Simulation summary

At the DFT-PBE level, CuAu$_{3}$ (Pm$\bar{3}$m) (remark: doubtful) shows a density of states within about 0.2 eV of the Fermi level of 0.237 states/eV per atom.